clean (0001) surface of β-Si3N4, C atom (bonded to 3 H and In; one of 2 alike) of intact adsorbed InMe3, coverage 0.67 per nm² | HSE06 ΔSCF on r²SCAN+rVV10 geometries (remark: not checked against measurements; the surface is metastable, as it has a lower form; partly dissociated, with a bond stretched by over 18%; at best metastable, as a reacted form is lower) | EB(C 1s) − EB(C 1s, C bonded to 3 H and In in gas-phase InMe3) 0.08 eV
amorphous In-Ga mixed oxide with a molar In-to-Ga ratio of 2:1, In atom (neighbours O at 2.10, 2.10, 2.12, 2.15, 2.27 and 2.56 Å; nearest metal Ga at 3.29 Å), defect-free, quenched sample 2 | LAK ΔSCF on r²SCAN geometries (remark: not checked against measurements; a learned potential made the glass) | In 3d chemical shift in binding energy, referenced to the average of all In sites in the defect-free film -0.09 eV
reaction Ru(PhEt)(chd)* + O* → Ru(cyclo[CH2CHCHCHCHCH])(PhEt)* + OH* on Ru(0001) precovered with 5.0 O per nm², 1.59 nm² cell, PhEt: ethylbenzene, chd: 1,3-cyclohexadiene | harmonic transition-state theory on optB88-vdW//rev-vdW-DF2 (remark: the same calculation in rev-vdW-DF2 missed its lab check on clean surfaces' barriers; may be too fast, as any rise to the separated fragments isn't counted) | log10(kf/s⁻¹) at 200 °C, per site at unit coverages -5.8 | log10(kf/s⁻¹) at 300 °C, per site at unit coverages -2.4 | log10(kf/s⁻¹) at 400 °C, per site at unit coverages 0.0
H at an interstitial site in amorphous Ga-Zn oxide (Ga:Zn = 1:2 at. ratio), 156-atom sample no. 6 | r²SCAN + transition-state theory (remark: a learned potential made the glass; not checked against measurements) | H/D diffusivity ratio, DH/DD, at 100 °C 3.8 | H/D diffusivity ratio, DH/DD, at 200 °C 2.3 | H/D diffusivity ratio, DH/DD, at 300 °C 1.8 | H/D diffusivity ratio, DH/DD, at 400 °C 1.5
restructured amorphous InGaZnO4 surface bearing OH groups following uptake of 0.9 HF per nm², reaction HF(g) → HF(surface, split or whole), 1.16 nm² cell | HSE06//r²SCAN+rVV10 (remark: not checked against measurements; one patch of a glass that a learned potential made) | mean ΔE_rxn from zero up to this coverage -1.23 eV
Ti on N's site in free-standing monolayer h-BN | HSE06 (remark: the same atoms are lower as another defect; such values missed their lab check) | (+1/+2) charge transition level above the VBM -0.61 eV | (+2/+1) charge transition level relative to the vacuum level -7.18 eV | (0/+1) charge transition level above the VBM 1.80 eV | (+1/0) charge transition level relative to the vacuum level -4.77 eV | (−1/0) charge transition level above the VBM 4.34 eV | (0/-1) charge transition level relative to the vacuum level -2.23 eV
bare molybdenum(110), Mo(CO)6 adsorbed on a full inhibitor layer of aniline (bound by aniline → C6H6N* + ½ H2; 2.6 per nm²), less one molecule per cell,, 1.54 nm² cell | r²SCAN+rVV10 | shortest O–Mo distance between the molecule and the surface (O in the molecule, Mo in the surface) 2.25 Å | h(Mo) of the precursor above the uppermost heavy atom of the unperturbed layer 2.7 Å | net molecular charge in the adsorbed state (Bader partitioning) -0.29 e
O-loss channel forming Mo(OH)2⁻ in DEA to gaseous MoO(OH)2 | B2GP-PLYP-D3(BJ)//ωB97X-D3(BJ) (remark: not checked against measurements; a ground state's spin is unsure; spin-contaminated) | thermodynamic threshold energy at 0 K 6.18 eV
amorphous InGaZnO4 with an amorphous SiO2 overlayer (model #2), added F atom (bonded to 1 Zn at 1.96 Å and 1 Ga at 2.07 Å with an angle of 107°; 2.2 Å into the amorphous InGaZnO4 from the interface) at an O vacancy with added 2 F (charge 0; 1.5 Å into the amorphous InGaZnO4 from the interface) in a stack | HSE06 ΔSCF (remark: atoms' shifts narrowly missed their lab check; one small model of the interface; includes a wider rearrangement of the stack) | F 1s core-level binding energy referenced to the a-InGaZnO4 VBM (calibrated against one experimental line) 682.18 eV
hexafluorobutadiene adsorbed on fluorinated monoclinic HfO2(001), with 7.6 bridging F per nm², coverage 0.95 per nm², intact | ωB97M-V//r²SCAN+rVV10 (remark: not checked against measurements; one of several forms of this termination; the surface is metastable, as it has a lower form; at best metastable, as a reacted form is lower in r2SCAN+rVV10) | adsorbate binding energy Eb (more negative = stronger binding) -0.98 eV
gas-phase electron–WOCl2 collision process yielding the WOCl⁺ fragment ion, a neutral Cl atom and 2 free electrons | CCSD(T)//ωB97X-D3(BJ) (remark: not checked against measurements; some of this molecule's thresholds have a large triples correction; a ground state's spin is unsure) | thermodynamic threshold energy at 0 K 13.10 eV
RuHF3 → RuHF2 + F (gas phase) | ωB97M-V//ωB97X-D3(BJ) (remark: not checked against measurements; a ground state's spin is unsure) | bond dissociation energy at 0 K 3.20 eV
monoclinic ZrO2 (space group P21/c), La migration by the interstitial mechanism, path: the lowest for long-range travel along one line, charge +3 | HSE06 (remark: a rival form or path lies close; not checked against measurements) | ΔVm (> 0 if the migration barrier rises under compression) -4.6 Å3 | strain derivative of the migration barrier for biaxial strain in the (001) plane (tensile positive) 149 meV/% | strain sensitivity of the diffusion (migration) barrier, ∂Em/∂ε, uniaxial stress along [100], tension positive 65 meV/%
low-cristobalite SiO2 (101) facet terminated by single silanols at 4.9/nm², C atom (in C10H25HfN2O; bonded to 3 H and C; one of 5 alike) of the adsorbed product of the step O-Hf(NEtMe)3* + tBuOH → O-Hf(NEtMe)2(OtBu)* + HNEtMe (earlier: Hf(NEtMe)4 binds at O-H and loses NEtMe as HNEtMe), coverage 0.61 per nm² | r²SCAN on r²SCAN+rVV10 geometries (remark: the product may have lower forms) | atoms-in-molecules (AIM) charge on C in the ground state 0.02 e | Bader charge of C with the core hole (hole charge included) -1.13 e | ΔN_Bader of the adsorbate (core-hole state minus ground state, overestimates charge transfer) 0.06 | max–min spread in initial-state C 1s chemical shifts among like atoms 0.41 eV
Si2 Ta1 (space group No. 180), vacancy-mediated migration of Co, on Si's site, paired with a vacancy of Si | r²SCAN (remark: this method missed its lab check) | Q at fixed vacancy concentration 0.77 eV
InGaZnO4 (R3m) with Si on 25% of the Ga sites (3.1×10²¹ cm⁻³), crystal with Ga and Zn in separate layers, periodic array of neutral dopants, at the undoped r2SCAN lattice, no spin-orbit coupling | HSE06 on r²SCAN geometries (remark: this method missed its lab check; the Fermi level is uncertain) | EF relative to the VB edge 4.739 eV | blue shift of the absorption edge 1.750 eV